Simulation summary

According to r²SCAN+rVV10, Cu2HfTe3 in C2/m has a shear modulus of 28 GPa and a Young's modulus (Y) of 72 GPa. At the DFT-r2SCAN level, the (001) surface of La2AgN in Cmcm shows a workfunction of 2.72 eV. According to Boltzmann equation in r²SCAN, trigonal Bi2Mg2Ba in P-3m1 (temperature: 300) has a κ_l,avg (300 K, phonon BTE, r2SCAN) of 6.56 W/m-K, a lattice thermal conductivity along the least conductive direction at 300 K (BTE, r2SCAN) of 6.17 W/m-K, a ratio of κ_L in the most conductive direction to that in the least conductive at 300 K (Boltzmann transport, r²SCAN) of 1.09, a r2SCAN Boltzmann-equation mean phonon linewidth relative to frequency at 300 K of 0.74 % and a coherence fraction κ_C/(κ_P + κ_C) at 300 K from r2SCAN BTE calculations of 0.61 %. According to r²SCAN+rVV10, ScRuSi in P-62m has a magnetic moment of 0.00 μ_B/atom. At the r²SCAN+rVV10 level, 2H-CdI2 shows a bulk modulus B_0 of 19 GPa. In experiments on it, the bulk modulus is 18.04 GPa (CdI2 type, 298 K, isothermal, Hill average of single-crystal elastic constants, Brillouin scattering). According to DFT-r2SCAN, antiperovskite RhFe3N has a crystal density of 8.36 g/cc, an energy relative to the most stable decomposition products of 42 meV per atom, an atomization energy per atom of 4.98 eV/atom and a density of states at the Fermi level of 0.61 per eV per atom. At the r²SCAN+U level, Al7W8ReO32 in P1 shows a theoretical bandgap energy of 1.05 eV. At the DFT-r2SCAN level, Na3GdI2Br4 in P21/c shows a bulk modulus B_0 of 16 GPa. At the DFT-r2SCAN level, trigonal Sn2Ni2MgLa in P-3m1 shows a magnetic moment of 0.00 μ_B/atom. According to HSE06, as a correction to r²SCAN+rVV10, the (001) surface of MgHgZn2Se4 in I-4 has an ionisation energy calculated with HSE06 of 6.08 eV and an electron affinity χ of the lowest-energy surface calculated with HSE06 of 4.07 eV. According to DFT-PBEsol, cubic ordered ScGa0.5Al0.5 in Fm-3m has a bulk modulus B_0 of 82 GPa. According to DFT-r2SCAN, the (311) surface of Cu8Mg4Ge4PTe15 in Cm has a surface energy σ of 0.40 J/m2.